Computed values

formula & space group & method & remark & result \\
\hline
Hf$_3$B$_2$Bi & P6$_3$/mmc, no. 194 & r2SCAN & - & Hf 5d projected DOS at the Fermi level (states/eV per Hf atom) 0.28; B 2p projected DOS at the Fermi level (states/eV per B atom) 0.19; Bi 6s projected DOS at the Fermi level (states/eV per Bi atom) 0.012; Bi 6p projected DOS at the Fermi level (states/eV per Bi atom) 0.29 \\
TaTlS$_3$ & Pnma, no. 62 & r2SCAN & - & nearest-neighbour bond length d(Ta–S) 2.24 Å; nearest-neighbour bond length d(Tl–S) 3.14 Å \\
GdOF & R$\bar{3}$m, no. 166 & HSE06 & - & calculated smallest direct gap 6.38 eV \\
ZrK$_4$O$_4$ & P$\bar{1}$, no. 2 & r2SCAN & - & average K Bader charge 0.82 e; average Zr Bader charge 2.39 e; average O Bader charge -1.42 e \\
C$_{18}$H$_{42}$O$_2$OsP$_2$ & P$\bar{1}$, no. 2 & r²SCAN+rVV10 shifted to the HSE06 gap & - & principal refractive index at 589 nm (24° from a) 1.69; index of refraction at 589 nm for light polarized 47° from the c-axis 1.74; refractive index at 589 nm for light polarized at 36° to b 1.82 \\
SrCeAsP & R3m & HSE06 & - & calculated smallest direct gap 1.42 eV; calculated SOC-corrected band gap 1.05 eV \\
AlNiAs & F$\bar{4}$3m, no. 216 & r2SCAN & - & Ni 3d projected DOS at the Fermi level (states/eV per Ni atom) 0.27; Al 3p projected DOS at the Fermi level (states/eV per Al atom) 0.037; As 4s projected DOS at the Fermi level (states/eV per As atom) 0.044; As 4p projected DOS at the Fermi level (states/eV per As atom) 0.10 \\
Al$_2$BaSe$_2$S$_2$ & Cccm, no. 66 & r²SCAN+rVV10 & - & formation energy relative to the convex hull 7 meV per atom; cohesive energy of the solid 4.66 eV/atom; ρ 3.63 g/cm3 \\
FeNaS$_2$ & C2/m, no. 12 & r²SCAN+rVV10 & elastically unstable & ρ 2.71 g/cm3 \\
GaPdCaGe$_2$ & I$\bar{4}$m2, no. 119 & r2SCAN & - & mean atomic volume 19 Å^3/atom \\
MgZn2Al3 & Immm & r2SCAN & - & Zn 3d projected DOS at the Fermi level (states/eV per Zn atom) 0.013; Al 3p projected DOS at the Fermi level (states/eV per Al atom) 0.30 \\
CdBaPoO & P6$_3$mc, no. 186 & r²SCAN + SOC & - & r²SCAN bandgap including SOC 0.60 eV \\
Al$_7$Zn & Fm$\bar{3}$m, no. 225 & r2SCAN & - & shortest Al–Al distance 2.81 Å; nearest-neighbour bond length d(Zn–Al) 2.81 Å \\
Ga$_2$AuLi$_3$ & I4$_1$/amd, no. 141 & r2SCAN & - & average Li Bader charge 0.85 e; average Au Bader charge -1.62 e; average Ga Bader charge -0.47 e \\
CaErInCl6 & P-31c & r²SCAN+rVV10 & - & enthalpy of formation -2.3 eV/atom \\
CuPdSr$_2$N & P4/mmm, no. 123 & r2SCAN & - & mean atomic volume 21 Å^3/atom \\